Compound & Space group & System & Functional & Remark & Result \\
\hline
Pt$_2$NiCuAl$_6$ & P3m1 & - & PBEsol & without LO-TO splitting & highest Γ-point phonon frequency 378 cm⁻¹ \\
HgSnBi$_2$ & Fm$\bar{3}$m & point defect Ga$_{\mathrm{Sn}}$, sublattice concentration 1/8 & PET-OMat-S (machine-learned potential) & - & substitutional energy 0.1 eV \\
SrNiH$_6$ & R$\bar{3}$m & neutral point defect V$_{\mathrm{H}}$, 32 atoms/cell & r2SCAN & - & theoretical widest band gap in the vicinity of the Fermi level 0.647 eV; theoretical energy separation between the highest filled and lowest empty states 0.647 eV \\
Mg$_{14}$InBi & P$\bar{6}$m2 & point defect Li$_{\mathrm{Mg}}$ (next to 1 Bi, 1 In and 10 Mg), sublattice concentration 1/42 & r2SCAN+rVV10 & doubtful & density of states within about 0.4 eV of the Fermi energy 0.371 states/eV per atom \\
Ti$_3$AsSe$_3$(0001) & P6$_3$/m & 8.8 Å thick film & LDA & doubtful: it includes the strain energy of another functional's geometry & surface energy per unit area 1.2 J/m^2 \\
Rb$_2$Pt$_3$S$_4$(110) & Fmmm & 5.5 Å thick film & HISS+SOC & - & ionization energy 3.8 eV \\
FeCo$_3$Rh$_4$As$_8$ & Cm & - & LDA & doubtful: it includes the strain energy of another functional's geometry & mixing enthalpy with respect to Pmn21 CoRhAs$_2$ and Pmn21 FeRhAs$_2$ -3.110 meV/atom \\
Ba$_3$ScNb$_2$O$_9$ & P$\bar{3}$m1 & - & optPBE-vdW & - & density of states within about 0.4 eV of the Fermi energy 0.211 states/eV per atom \\